Computed values

interstitial H near the interface of orthorhombic HfO2(100) on amorphous Al2O3, 3.5 Å into the amorphous Al2O3 from interface 1, bonded to 1 O at charge +1, bonded to 2 Al at charge -1 by HSE06 (remark: one site in one model; shallow levels aren't counted; its depth differs with its charge) -> stable charge with the Fermi level at the VBM of orthorhombic HfO2 1 e, stable charge with the Fermi level at the CBM of orthorhombic HfO2 -1 e
an O vacancy with added NH near the interface of orthorhombic HfO2(100) on amorphous SiO2, 0.7 Å into the orthorhombic HfO2 from interface 1 by HSE06 (remark: one site in one model; shallow levels aren't counted; the passivant doesn't stay bonded at the defect; includes a wider rearrangement of the stack; a more oxidized form may be more stable; its depth differs with its charge) -> stable charge with the Fermi level at the VBM of orthorhombic HfO2 6 e, stable charge with the Fermi level at the CBM of orthorhombic HfO2 0.00 e